DFT results

| formula | space group | system | theory | result |
|---|---|---|---|---|
| CoPt5P | P4/mmm | - | r2SCAN | mass density 16.97 g cm⁻³; decomposition energy ΔEd (compound minus competing phases) -13 meV/atom; crystal binding energy relative to isolated atoms 5.52 eV atom⁻¹; DOS at EF 0.43 per eV per atom |
| LiB8N8 | P3m1 | - | r²SCAN+D4 | mass density 2.32 g cm⁻³; decomposition energy ΔEd (compound minus competing phases) 103 meV/atom; DOS at EF 0.21 per eV per atom |
| CuV2O6 | P-1 | - | r²SCAN+U | mass density 3.93 g cm⁻³; decomposition energy ΔEd (compound minus competing phases) -6 meV/atom |
| CoAlO3 | P63/mmc | spin polarization neglected | r2SCAN | mass density 5.01 g cm⁻³; crystal binding energy relative to isolated atoms 5.61 eV atom⁻¹ |
| BaIr2Al9 | P6/mmm | - | r2SCAN | mass density 5.45 g cm⁻³; crystal binding energy relative to isolated atoms 4.68 eV atom⁻¹; DOS at EF 0.125 per eV per atom |
| AuTa14C7S14 | R-3 | - | r2SCAN | mass density 8.23 g cm⁻³; decomposition energy ΔEd (compound minus competing phases) 36 meV/atom; crystal binding energy relative to isolated atoms 6.83 eV atom⁻¹; DOS at EF 0.29 per eV per atom |
| V3Mn5Si16 | C2/m | - | r2SCAN | mass density 5.17 g cm⁻³; decomposition energy ΔEd (compound minus competing phases) 38 meV/atom; crystal binding energy relative to isolated atoms 4.65 eV atom⁻¹; DOS at EF 0.18 per eV per atom |
| LiAl5As4Te2 | Pmc21 | - | r²SCAN+rVV10 | mass density 3.90 g cm⁻³; decomposition energy ΔEd (compound minus competing phases) 25 meV/atom; crystal binding energy relative to isolated atoms 3.79 eV atom⁻¹ |
| ThNTe3 | P4/nmm | - | r²SCAN+rVV10 | mass density 7.25 g cm⁻³; decomposition energy ΔEd (compound minus competing phases) 117 meV/atom; crystal binding energy relative to isolated atoms 4.67 eV atom⁻¹; DOS at EF 0.28 per eV per atom |
| SnMoO4 | P213 | - | r2SCAN | mass density 4.70 g cm⁻³; decomposition energy ΔEd (compound minus competing phases) 98 meV/atom; crystal binding energy relative to isolated atoms 5.27 eV atom⁻¹ |
| Zn17Hf18N36 | P3m1 | - | r2SCAN | mass density 9.25 g cm⁻³; decomposition energy ΔEd (compound minus competing phases) 53 meV/atom; crystal binding energy relative to isolated atoms 5.53 eV atom⁻¹; DOS at EF 0.23 per eV per atom |
| Hg2In8SnSe3S13 | R3m | - | r²SCAN+rVV10 | mass density 5.42 g cm⁻³; decomposition energy ΔEd (compound minus competing phases) 11 meV/atom; crystal binding energy relative to isolated atoms 3.41 eV atom⁻¹ |
| Sc2BiSb | R-3m | - | r²SCAN+rVV10 | mass density 6.73 g cm⁻³; decomposition energy ΔEd (compound minus competing phases) 7 meV/atom; crystal binding energy relative to isolated atoms 4.44 eV atom⁻¹; DOS at EF 0.15 per eV per atom |
| NaNbN2 | P21/c | - | r2SCAN | mass density 4.85 g cm⁻³; decomposition energy ΔEd (compound minus competing phases) -150 meV/atom; crystal binding energy relative to isolated atoms 5.27 eV atom⁻¹ |
| Mo8N7 | P-6m2 | spin polarization neglected | r2SCAN | mass density 9.11 g cm⁻³; crystal binding energy relative to isolated atoms 5.65 eV atom⁻¹; DOS at EF 0.356 per eV per atom |
| MgBeB8 | Pmn21 | - | r2SCAN | mass density 2.25 g cm⁻³; decomposition energy ΔEd (compound minus competing phases) 167 meV/atom; crystal binding energy relative to isolated atoms 5.49 eV atom⁻¹; DOS at EF 0.02 per eV per atom |
| Sr4SnSe2S3 | R-3m | - | r2SCAN | mass density 4.24 g cm⁻³; decomposition energy ΔEd (compound minus competing phases) 31 meV/atom; crystal binding energy relative to isolated atoms 4.45 eV atom⁻¹ |
| BaYGaTaN3 | P21/m | - | PBEsol | mass density 7.10 g cm⁻³; decomposition energy ΔEd (compound minus competing phases) 44 meV/atom; DOS at EF 0.15 per eV per atom |
| GdI2 | P-3m1 | - | r²SCAN+rVV10 | mass density 6.15 g cm⁻³; decomposition energy ΔEd (compound minus competing phases) 93 meV/atom; crystal binding energy relative to isolated atoms 3.81 eV atom⁻¹; DOS at EF 0.65 per eV per atom |
| GaHf2GeTe2 | P63/mmc | - | r²SCAN+rVV10 | mass density 8.68 g cm⁻³; decomposition energy ΔEd (compound minus competing phases) 127 meV/atom; crystal binding energy relative to isolated atoms 4.89 eV atom⁻¹; DOS at EF 0.26 per eV per atom |
| HfTi5N6 | C2/m | - | r2SCAN | mass density 7.03 g cm⁻³; decomposition energy ΔEd (compound minus competing phases) 21 meV/atom; crystal binding energy relative to isolated atoms 6.79 eV atom⁻¹; DOS at EF 0.41 per eV per atom |
| Sc2B2Cl | P63/mmc | - | r2SCAN | mass density 3.73 g cm⁻³; decomposition energy ΔEd (compound minus competing phases) 50 meV/atom; crystal binding energy relative to isolated atoms 5.56 eV atom⁻¹; DOS at EF 0.32 per eV per atom |
| Sr7LuMn8Se8O48 | P1 | - | r²SCAN+U | mass density 4.90 g cm⁻³; decomposition energy ΔEd (compound minus competing phases) 97 meV/atom |
| Th7Co4Ge2Si7 | Pm | - | r2SCAN | mass density 8.90 g cm⁻³; decomposition energy ΔEd (compound minus competing phases) 58 meV/atom; crystal binding energy relative to isolated atoms 5.77 eV atom⁻¹; DOS at EF 0.55 per eV per atom |